According to MACE-MPA-0 (machine-learned potential), Ca6NAsBi2 [Fm-3m] has a shear modulus (VRH average) of 24.95 GPa, a Young's modulus E in the Hill approximation of 63.98 GPa, a c11 of 86.39 GPa, a c12 of 30.27 GPa, a c44 of 23.06 GPa and a ν_H of 0.282.